DFT results

Task: estimate the r2SCAN+U result for BiMg2MnO6 (bismuth magnesium manganese oxide) (R3, #146).
Answer: average volume per atom 11 Å³/atom

Q: What does r2SCAN+rVV10 give for Np2O3Cl4 (P-1)?
A: The Np-projected spin moment magnitude from a calculation with spin-orbit coupling is 1.61 μ_B.

Q: What does DFT-r2SCAN give for Ru5Sc2GeSi2 (P4/mbm, #127)?
A: The occupation n_4p per Ge atom is 2.7, the Ge 4p-band center vs. EF (occupied states) is -3.82 eV, the occupation n_3p per Si atom is 2.6 and the Si 3p-band center vs. EF (occupied states) is -4.33 eV.

Q: What does DFT-r2SCAN give for intermetallic NiPd9In2 (P4/mmm, #123)?
A: The G-modulus is 46.3 GPa, the Young's modulus is 127 GPa, the Poisson's ratio is 0.37, the volumetric mass density is 11.3 g/cm³, the K is 168 GPa and the elastic anisotropy index Aᵁ is 2.0.

Q: What does DFT-r2SCAN give for LiReO4 (P-1)?
A: The effective electron mass at 17° to the [01−1] direction is 12 m0, the effective electron mass at 5° to the [011] direction is 15 m0 and the electron eff. mass (13° off the (100) normal) is 24 m0.

Task: estimate the r2SCAN shifted to the HSE06 gap result for AgCrTiSe4 (silver chromium titanium selenide) (Ima2, #46).
Answer: a-axis refractive index at 589 nm 3.19, b-axis refractive index at 589 nm 3.28 and nc(589 nm) 3.64

Q: What does r2SCAN+rVV10 give for BiIn2GaS6 (bismuth indium gallium sulfide) (P21/m, #11)?
A: The bulk modulus K is 42 GPa.

Q: What does DFT-r2SCAN give for TlPu2F8 (thallium plutonium fluoride) (C2/m, #12)?
A: The minimum plutonium–fluorine bond distance d_min is 2.30 Å and the minimum thallium–fluorine bond distance d_min is 2.87 Å.

Q: What does r2SCAN+U give for BaFe2Nb2P6O24 (R3, #146)?
A: The electron effective mass for density of states calculations is 15 m0, the conduction band effective density of states Nc at 300 K is 1.5e+21 cm⁻³, the spacing of the two lowest conduction bands in the spin channel of the CBM is 0.01 eV, the spin splitting between the conduction band edges is 0.00 eV, the hole effective mass mh* is 14 m0 and the m*_DOS,h is 8.8 m0.

Task: estimate the DFT-r2SCAN result for Al2CrS4 (aluminum chromium sulfide) (Fd-3m, #227).
Answer: average QTAIM atomic volume of Al 4.7 Å3, average QTAIM atomic volume of Cr 14.0 Å3 and average QTAIM atomic volume of S 26.2 Å3

Q: What does DFT-r2SCAN give for BaMgPdGe2 (barium magnesium palladium germanide) (I-4m2, #119)?
A: The Vzz at the Ba nucleus is 3.94 ×10²¹ V/m², the Ba quadrupolar asymmetry parameter ηQ is 0.00, the magnitude of CQ(Ba) is 22.5 MHz, the highest Ba NQR frequency is 11.2 MHz, the Vzz at the Mg nucleus is -0.18 ×10²¹ V/m² and the Mg quadrupolar asymmetry parameter ηQ is 0.00.

Q: What does r2SCAN+rVV10 give for KCsPo2 (P-6m2, #187)?
A: The average electron effective mass is 0.22 m0.